TaNbMo2 intermetallic (space group P4/mmm, no. 123), W replacing Ta, 1 in every 8 substituted by r2SCAN meta-GGA => density of states within about 0.4 eV of the Fermi level 0.637 states/eV per atom